First-principles data

formula, symmetry, theory, remark, formation energy [eV per atom], experiment
Sr2SI2, #72, LDA, doubtful: it relaxed to a cell whose proportions differ from the given one's by over 8%, -2.27, -
In3AlP3As, #6, PBE, -, -0.31, -
ordered Ga0.875Al0.125Bi, #115, PBE+D3, doubtful: it includes the strain energy of another functional's geometry, 0.02, -
YPt2AlP, #129, LDA, doubtful: it includes the strain energy of another functional's geometry, -1.06, -
CsBaBr3, #62, LAK, -, -2.48, -
Zr10V3Ge, #194, PBE, -, -0.04, -
BaIn4Sn3, #123, PBE, -, -0.17, -
ordered HgTe0.5S0.5, #46, PBE, doubtful: it includes the strain energy of another functional's geometry, 0.15, -
BaSrPd4As4, #12, PET-OMAD-S (machine-learned potential), -, -0.77, -
cubic Rb3Bi, #225, SCAN, -, -0.41, -
ordered NiS0.5Te0.5, #187, SevenNet-l3i5 (machine-learned potential), -, -0.16, -
MgHg2Zn2S5, #44, LDA, doubtful: it includes the strain energy of another functional's geometry, -0.76, -
Ge2SbAuTe5, #156, PBE, doubtful: it includes the strain energy of another functional's geometry, -0.03, -
H2HfWO6, #148, PBE, -, -1.92, -
SrZnH4, #123, AM05, -, 0.02, -
Ru4GeSn3, R3, PBEsol, -, -0.10, -
KLaHf2O6, #225, r2SCAN, -, -3.45, -
rock-salt PbS, -, PET-MAD-S 1.6 (machine-learned potential), -, -0.71, formation enthalpy -100.4 kJ/mol (298 K)
La4P2S3, #187, PBE, -, -1.65, -
RbScH4, I-4m2, PBEsol, -, -0.16, -
CoFe2Ni, Pmm2, MACE-MPA-0 (machine-learned potential), -, 0.03, -
AgAlTe2, #164, PW91, -, -0.20, -
Sr2AlNbO6, #87, MACE-MPA-0 (machine-learned potential), -, -3.11, -
Cs2ScInI6, #225, PET-MAD-S 1.6 (machine-learned potential), -, -1.56, -